a 6-layer stack of MoS2 in AbA BcB CaC AbA BcB CaC stacking, sites lettered from the bottom, anions in capitals | optB86b-vdW (remark: not checked against measurements) | lattice constant (fixed at the lone layer's) 3.161 Å | interlayer binding energy (per interface) 25.24 meV/Å² | electrostatic potential step (vacuum above minus below) -296.7 mV | out-of-plane 2D polarization (positive upward) -2.627 pC/m